{"compound": "gallium nitride (GaN)", "system": "phosphorus interstitial defect, each chemical potential set to the energy per atom of the pure element", "method": "HSE06", "remark": "a lower state may be missing; the guest may have taken a host atom's site; an unsure finite-size correction; not checked against measurements", "defect formation energy of the +5 charge state for EF at the valence band edge [eV]": -0.43}
{"compound": "beta-silicon nitride", "system": "vacancy–carbon defect pair (V(N)–C(N)), most stable geometry for each charge state", "method": "HSE06", "remark": "not checked against measurements", "relaxation volume in charge state 0 [Å3]": 0.5, "strain derivative of the formation energy in charge state 0 under tensile biaxial strain in the (001) plane [meV/%]": 10, "lowest slope of formation energy vs. tensile strain among defect orientations, uniaxial stress along [100], charge 0 [meV/%]": 2, "strain derivative of the defect formation energy for uniaxial stress along [100] (tensile strain positive), charge state 0, maximum over defect orientations [meV/%]": 5}
{"compound": "Ni(111) with adsorbed CH2C(CH)O", "method": "rev-vdW-DF2", "nearest surface Ni distance from adsorbate C [angstrom]": 1.92, "nearest surface Ni distance from adsorbate O [angstrom]": 1.97, "maximum C–H bond distance in the adsorbate [angstrom]": 1.11, "longest C-C bond length in the adsorbate [angstrom]": 1.48, "internal C-O bond length of the adsorbate [angstrom]": 1.35}
{"compound": "InGaZnO4:Sc (R3m, 25% substitution on the Ga site, [Sc] = 3.1×10²¹ cm⁻³)", "system": "crystalline, Ga and Zn in distinct layers, ordered neutral dopants, lattice constants fixed at pristine r2SCAN values, SOC neglected", "method": "HSE06 on r2SCAN geometries", "remark": "this method missed its lab check", "theoretical doped-minus-undoped band gap difference using the host-like band edges [eV]": 0.244}
{"compound": "a free-standing (-101) film of 8 cation layers cut from monoclinic (P21/c) ZrO2", "system": "with 1 × (O replaced by 2 Cl) on each face per 35 Å² cell", "method": "r2SCAN+rVV10", "remark": "not checked against measurements; the k-mesh can miss a band edge", "two-surface average ionization energy (IE) [eV]": 8.44, "Eea averaged over the two sides [eV]": 4.72, "theoretical energy band gap (counting any surface states) [eV]": 3.72}
{"compound": "dissociative attachment process e + MoF3Cl → F⁻ + MoF2Cl in the gas phase", "method": "r2SCAN-D4//ωB97X-D3(BJ)", "remark": "not checked against measurements", "thermochemical onset at 0 K [eV]": 1.50}
{"compound": "N on O's site in amorphous In-Zn oxide (In:Zn = 2:1)", "system": "at an O site originally bonded to In at 2.09 Å, In at 2.22 Å, In at 2.25 Å, Zn at 2.47 Å", "method": "HISS", "remark": "a learned potential made the glass; not checked against measurements, and a related check on crystals missed; a single hole may be bound too weakly; one site in one model; includes a lasting rearrangement of the glass", "E_CBM - E(0/-) [eV]": 1.22, "E(0/-) - E_VBM [eV]": 1.53}
{"compound": "SrGe2", "space_group": "P-3m1", "system": "r2SCAN structure", "method": "r2SCAN", "ballistic-limit conductance per cross-sectional area, current crossing the (0001) plane [×10¹⁵ S/m²]": 0.0438, "ballistic-limit conductance per cross-sectional area, current crossing the (10-10) plane [×10¹⁵ S/m²]": 0.0801, "ballistic-limit conductance per cross-sectional area, current crossing the (11-20) plane [×10¹⁵ S/m²]": 0.0805, "ballistic-limit conductance per cross-sectional area, current crossing the (10-11) plane [×10¹⁵ S/m²]": 0.0695}
{"compound": "amorphous InGaZnO4 of low density (4.75 g/cm³)", "system": "In atom (bonded to 3 O and 1 H; to 4 O without the defect; 1.77 Å from the defect) at an O vacancy holding one H (charge +1; as H on metal; the missing O was bonded to 1 In, 1 Ga and 1 Zn; nearest metals In at 2.0 Å, Zn at 2.0 Å, Ga at 3.4 Å, In at 3.6 Å and Zn at 4.1 Å)", "method": "HSE06 on r2SCAN geometries", "remark": "such values missed their lab check, which had only other elements; a learned potential made the glass", "C_Q(¹¹⁵In) [MHz]": 392}
{"compound": "ruthenium (0001) substrate carrying an adsorbed layer of atomic oxygen", "system": "1.02 nm² surface supercell", "method": "rev-vdW-DF2", "eΦ at an adsorbate coverage of 1.0 per nm² [eV]": 5.34, "average net Bader charge on each adsorbate at 1.0 nm^-2 [e]": -0.87, "eΦ at an adsorbate coverage of 3.9 per nm² [eV]": 5.46, "average net Bader charge on each adsorbate at 3.9 nm^-2 [e]": -0.88, "eΦ at an adsorbate coverage of 5.9 per nm² [eV]": 5.80, "average net Bader charge on each adsorbate at 5.9 nm^-2 [e]": -0.83}
{"compound": "gas-phase reaction AsMe2(NMe2) → AsMe2 + NMe2", "method": "a collision-limit estimate on ωB97M-V//PBE0-D3(BJ)", "remark": "not checked against measurements", "common logarithm of an upper bound on the high-pressure-limit rate constant in s⁻¹ at 200 °C": -6.6, "common logarithm of an upper bound on the high-pressure-limit rate constant in s⁻¹ at 300 °C": -2.1, "common logarithm of an upper bound on the high-pressure-limit rate constant in s⁻¹ at 400 °C": 1.1}
{"compound": "CHC* ⟶ CH* + C* dissociation on the Si-terminated (111) facet of TiSi2 (C54 phase)", "method": "harmonic transition-state theory on RPBE//rev-vdW-DF2", "remark": "the surface itself rearranges", "log10 k_fwd (s⁻¹) at 200 °C": 4.6, "log10 k_fwd (s⁻¹) at 300 °C": 6.1, "log10 k_fwd (s⁻¹) at 400 °C": 7.1, "log10 of the reverse rate constant in s⁻¹ at 300 °C, per site at unit coverages": 3.6}